DFT results

Sc-Nb-Rh compound Sc3NbRh4 [P4/mmm] by r²SCAN => permittivity at 633 nm (ε1) -5.3, permittivity at 633 nm (ε2) 15
thallium actinium manganese oxide Tl2AcMnO6 [P1] by r²SCAN => distance to the next valence band of its spin 0.71 eV
potassium hexaboride [Pm-3m] by r²SCAN => unscreened plasma energy of free electrons 4.57 eV, lowest plasmon 2.11 eV, interband onset 0.36 eV, width of clear window above plasmon 0.97 eV, plasmonic quality −ε1/ε2 at 633 nm 2.4, sunlight absorbed by an opaque piece 42 %
Sr-Mg-In compound SrMg2In4 [I4/mmm] by r²SCAN => quadrupole coupling size (Mg) 4.90 MHz, highest NQR line (Mg) 1.47 MHz, field gradient Vzz (In) 2.38 ×10²¹ V/m², field gradient's asymmetry (In) 0.26, quadrupole coupling size (In) 44.4 MHz, highest NQR line (In) 7.36 MHz
zinc manganese selenide ZnMn4Se8 [F-43m] by r²SCAN => net magnetic moment 1.1 μB/atom
Rh-Zn compound RhZn [C2/m] by r²SCAN => interband ε2 (3 eV) 11, interband ε2 (5 eV) 7.1
W-Pd-In compound WPd6In [P4/mmm] by r²SCAN => log moment slope with log volume 3.95, hydrostatic bulk modulus 189 GPa
B3 beryllium sulfide by r²SCAN => elastic constant (C11) 165 GPa, elastic constant (C12) 63.8 GPa, elastic constant (C44) 87.2 GPa